DFT results

| crystal | symmetry | system | functional | remark | result | expt. |
|---|---|---|---|---|---|---|
| the reaction Al(C2H5)3(g) + 1/2 [NiCl2]2(g) → Ni(s) + Al(C2H5)Cl2(g) + C2H4(g) + C2H6(g) | - | - | r2SCAN+rVV10//rev-vdW-DF2 | this method missed its lab check, putting depositions too far uphill | reaction energy from total electronic energies -2.64 eV; reaction Gibbs energy at 200 °C with all gaseous species at partial pressures of 1 bar -3.47 eV; reaction Gibbs energy at 300 °C with all gaseous species at partial pressures of 1 bar -3.63 eV; reaction Gibbs energy at 400 °C with all gaseous species at partial pressures of 1 bar -3.79 eV | - |
| InAlP2 | P-4m2 | Se on P's site | HSE06 + a hydrogenic model with r2SCAN's band mass | this method missed its lab check | trap level E_t − E_v (0/+1) 2.22 eV; trap depth E_c − E_t (0/+1) 0.05 eV | Al0.5In0.5P (alloy, F-43m): defect level below the conduction band = 72 meV (for Se, donor) |
| a-Al₂SiO₅ | - | reaction Al-O + HBr → Al-Br + H-O of one molecule with one Al-O bond, at one 1.92 Å bond picked for a low transition state and for a low product, with the attacked Al bonded to 5 O, and the leaving O to 3 Al at angles of 124° and 127° to the bond, in the product | r2SCAN+rVV10 | a learned potential made the glass; other bonds change too | Bader atomic charge Q of the attacked aluminum centre 2.48 e; Bader effective charge of the departing O atom -1.52 e; AIM charge on the bromine atom from the reactant molecule -0.72 e; Bader effective charge of the H atom that undergoes transfer 0.61 e | - |
| O diffusion along the Σ11 (113)[11̄0] symmetric tilt grain boundary in fcc Al | - | - | r²SCAN | this method missed its lab check | activation energy Q for diffusion parallel to [11̄0], incl. any defect formation 0.75 eV; activation energy Q for diffusion parallel to [332̄], incl. any defect formation 1.06 eV; activation energy in the easiest direction minus the bulk value -0.49 eV; activation energy in the easiest direction minus the bulk value, plus the segregation energy -0.60 eV | - |
| amorphous In-Ga-Zn oxide (In:Ga:Zn = 4:1:1) | - | In atom (bonded to 6 O; 3.75 Å from the defect) at an O vacancy (charge +2; the missing O was bonded to 2 In and 1 Ga; nearest metals Ga at 2.2 Å, In at 2.3 Å, In at 2.4 Å, Zn at 3.0 Å and In at 3.0 Å) | r²SCAN | such values missed their lab check, which had only other elements; a learned potential made the glass; includes a lasting rearrangement of the glass; the sign means little, as η is near 1 | ¹¹⁵In NMR quadrupolar coupling parameter C_Q 184 MHz; EFG asymmetry parameter η 0.95 | - |
| MgCl₂(101̄4) facet | - | ligand transfer Cl* + Zn(C2H5)2 → C2H5* + ZnCl(C2H5), which hands C2H5 to a top Mg atom (originally bonded to 5 Cl), surface unit cell of 1.56 nm² | r2SCAN+rVV10 | - | ZPE correction to E_ads before reaction 0 eV | - |
| AlH₂(CH₂CHCH₂)(ads) → AlH(CH₂CHCH₂)(ads) + H(ads) on Al-terminated Ni₂Al₃(101̄1) | - | - | harmonic transition-state theory on optB88-vdW//rev-vdW-DF2 | the same calculation in rev-vdW-DF2 missed its lab check on barriers; the barrier may be too low, as DFT didn't follow the whole path | 200 °C forward rate constant, log10(k/s⁻¹) 8.6; 300 °C forward rate constant, log10(k/s⁻¹) 9.5; 400 °C forward rate constant, log10(k/s⁻¹) 10.1; log₁₀(k_−1/s⁻¹), reverse step, per site with θ = 1 for each reacting adsorbate, T = 300 °C 6.2; reactive sticking coefficient at 300 °C (log10) 0.0 | - |
| cubic Y₂O₃ | - | Zr dopant on an Y site next to an O monovacancy, charge 0, spin 1/2, on the Y site with 6 O at a mean 2.28 Å, about C1 symmetry, nucleus: O with 1 Zr at 2.14 Å and 3 Y at 2.24 to 2.30 Å, 2.14 Å from the atom with the most spin | DD-PBE0 on HSE06 geometries | the sign means little, as η is near 1 | ¹⁷O quadrupole coupling constant -1.29 MHz | - |